Computed values

Hf2CuAuZn8 in Immm was studied in GAM (remark: doubtful: it includes the strain energy of another functional's geometry), where its formation energy referenced to the P6/mmm phases of HfAuZn$_4$ and HfCuZn$_4$ equals 1.188 meV atom⁻¹.